DFT results

According to r²SCAN, FeO (P4_2/mmc, No. 131) has a lead of the best altermagnetic order over the best other of 45.0 meV per magnetic atom, a mean altermagnetic splitting of 0.507 eV, a largest altermagnetic splitting of 1.50 eV and a spin polarisation of a current along its best direction of 69 %.
According to r²SCAN, Na3Li6Ba2Mg2 (P6/mmm, No. 191) has a volume of 31.9 Å³ per atom.
At the r²SCAN level, YScH3 (Fd-3m, No. 227) shows a formation energy of -0.65 eV per atom.
According to r2SCAN+rVV10, SrV2O6 (C2/m, No. 12) has a density of 3.62 g/cm³, an energy above competing phases of 41 meV/atom and a cohesive energy of 6.04 eV/atom.
At the r2SCAN+rVV10 level, CsLiBe2As2 (P-3m1) shows a formation energy of -0.52 eV per atom.
According to r2SCAN+U, NiFeF6 (P2_1/c, No. 14) has a formation energy of -2.21 eV per atom.
At the r²SCAN level, La2Pt2Zn (Immm, No. 71) shows a magnetic moment of 0.00 μB per atom.
According to r²SCAN, SrAuBi (P63mc) has a density of 8.90 g/cm³, an energy above competing phases of 24 meV/atom and a cohesive energy of 3.32 eV/atom.